DFT results

crystal, symmetry, system, functional, remark, result
trigonal Si4Ge3Sn, "P3m1, trigonal", "substitutional antimony impurity at the tin site, 1 in every 4 substituted", MACE-MPA-0 (machine-learned potential), -, substitutional energy 0.19 eV
orthorhombic InAlPSb, "Pmm2, orthorhombic", "neutral antimony-site vacancy, 32-site supercell", PBEsol, -, average outward relaxation of the first-neighbor shell around the defect -0.461 Å; maximum host-atom displacement 0.694 Å
monoclinic In2Ga2AlP4As, "Cm, monoclinic", -, MS2, -, calculated band gap E_g 1.53 eV
orthorhombic TiPdSi2(010) slab, "Pmc21, orthorhombic", 4.8 Å thin film, PBE, -, CBM depth below vacuum 4.45 eV
rhombohedral In2AlGaS6, "R3, rhombohedral", -, PET-OMat-S+D3(BJ) (machine-learned potential), -, G_Hill 27.49 GPa; Hill-averaged Young's modulus 74.12 GPa; highest Gamma-point phonon wavenumber of the calculated cell 364.4 cm^-1; mixing enthalpy with respect to R3c InGaS3 and R3c InAlS3 1.672 meV per atom; Poisson's ratio from the Hill-averaged bulk and shear moduli 0.348; longitudinal sound velocity v_l (polycrystalline) 5.191 km s⁻¹
monoclinic GaAlO3(001) slab, -, 5.6 Å thin film, HSE06@PBE, -, CBM depth below vacuum 4.10 eV
rhombohedral RuCuAl4, "R-3m, rhombohedral", "neutral copper-site vacancy, 24-site supercell", PBEsol, -, average outward relaxation of the first-neighbor shell around the defect -0.005 Å; maximum host-atom displacement 0.015 Å
α-LiAlO2(11-20) slab, -, 8.5 Å thin film, HSE06@PBE, -, calculated band gap E_g 5.20 eV
GeSb2Se4, R3m, "neutral Sb vacancy (site 1 of 2), 28-atom cell, from the pure elements", PET-MAD-S 1.6 (machine-learned potential), doubtful: it includes the strain energy of another functional's geometry, E_f 0.48 eV
cubic TiO, "Pm-3m, cubic", "substitutional fluorine impurity at the oxygen site, 1 in every 12 substituted", SevenNet-l3i5 (machine-learned potential), -, substitutional energy 0.10 eV
trigonal Ca2NH, "P-3m1, trigonal", -, PBE, -, unit-cell parameter a 3.506 Å; lattice parameter c 6.167 Å
Mo2Fe, -, "(001) thin film, slab thickness ca. 13 Å, Miller indices {110} in the underlying cubic lattice, Re substitution at the outermost Mo positions", PBEsol, -, calculated band gap E_g 0.00 eV